Co substituting for Fe in FeSb2 (I4/mcm) (1 in 8) was studied in PBEsol, where its lattice parameter along the a axis equals 6.276 Å, its c lattice constant equals 5.665 Å, its average of the 10 shortest interatomic distances from the doping site equals 2.748 Å and its lattice volume change on a per-atom basis equals -0.167 %.